Simulation summary

| Crystal | Space group | Functional | Volume [Å³/atom] |
|---|---|---|---|
| Na₂ThAu₂Se₄ | C2/m, no. 12 | GGA-PBEsol | 23.8 |
| RuIr₇ | Fm-3m, no. 225 | MS2 | 13.9 |